r2SCAN+SOC run on Ba2Pd6GaAs (R-3m), (11-20) facet, 9.9 Å thick film finished: work function = 3.8 eV
LDA run on RhCo (I41/amd), (110) facet, 9.0 Å thick film finished: calculated band gap = 0.0 eV
r²SCAN run on Mg2CdZnTe4 (I-42m), neutral zinc vacancy (V_{Zn}), calculated in a cell of 32 atoms finished: mean outward shift of the defect site's first shell of neighbours = -0.058 Å, largest shift of a host atom = 0.083 Å
WC run on A15 Nb3Ge (Pm-3n), Ir substituting for Ge, 25% Ir finished: density of states within about 0.4 eV of the Fermi level = 0.936 states/eV per atom
r2SCAN+SOC run on Mg4Sn3 (Immm), (100) facet, 8.1 Å thick film finished: work function = 3.6 eV
mBEEF run on MoPt3 (I4/mmm), (100) facet, 5.8 Å thick film (remark: doubtful: it includes the strain energy of another functional's geometry) finished: surface energy = 2.6 J/m2
LDA run on NbVFe2 (P4/mmm), (110) surface, 7.9 Å film (remark: doubtful: it includes the strain energy of another functional's geometry) finished: surface energy = 3.3 J/m2
MACE-MPA-0 (machine-learned potential) run on PtPd14Cu (Amm2), neutral oxygen interstitial (O_{i}), 48-atom supercell, referenced to the pure elements finished: formation energy = 1.1 eV